low-density a-InGaZnO4 model with ρ = 4.75 g·cm⁻³, Zn atom (neighbours O at 1.87, 1.90 and 1.95 Å; nearest metal Ga at 3.21 Å), undefected host, quenched structure no. 4
functional: r2SCAN ΔSCF
remark: not checked against measurements; a learned potential made the glass
XPS chemical shift ΔEb of the Zn 2p level relative to its mean in the defect-free film: 0.43 eV